Computed values

Compound; Symmetry; Case; Functional; Result
At6C3In5Lu; P31m; -; rev-vdW-DF2; "D(E) averaged from about 0.4 eV below to about 0.4 eV above EF 0.336 states/eV per atom; energy relative to the composition-weighted average of Lu2CAt2 and In2CAt2 in their P-3m1 forms -2.436 meV atom⁻¹"
Ti2TaNbN4; I4/mmm; S substituting for N (next to 1 Nb, 1 Ta and 4 Ti), 1 in 20; r2SCAN; D(E) averaged from about 0.4 eV below to about 0.4 eV above EF 0.416 states/eV per atom
YSb4Te7; P-3m1; Mn substituting for Sb (6-fold site), 1 in 12; r²SCAN+D3(BJ); "D(E) averaged from about 0.4 eV below to about 0.4 eV above EF 0.372 states/eV per atom; spin polarization near EF -0.03 %; total magnetic moment per cell 4.987 Bohr magnetons; largest on-site spin moment 4.352 Bohr magnetons"
Ca2Cu4AlGe3; C222; -; r2SCAN; D(E) averaged from about 0.4 eV below to about 0.4 eV above EF 0.370 states/eV per atom